Calculations on SrMgSn (Pnma) with PBEsol yield a formation energy of -0.6 eV/atom.

With HSEsol, we obtain for K2ThAu2Te4 (C2/m) a calculated smallest direct gap of 1.413 eV.

With HISS, we obtain for In substituting for Al (next to 6 Al, 6 Ni and 2 Pt) in PtNi2Al3 (Pmmm) (1 in 12) a density of states within about 0.4 eV of the Fermi level of 0.271 states/eV per atom.

Calculations on Mg2Zr2Zn intermetallic (#139) with r2SCAN yield a density of states within about 0.4 eV of the Fermi level of 0.699 states/eV per atom, a shear modulus (Hill average) of 35.15 GPa, a Young's modulus (Hill average) of 90.43 GPa, an elastic constant C11 of 103.8 GPa, an elastic constant C12 of 59.06 GPa and an elastic constant C13 of 55.93 GPa.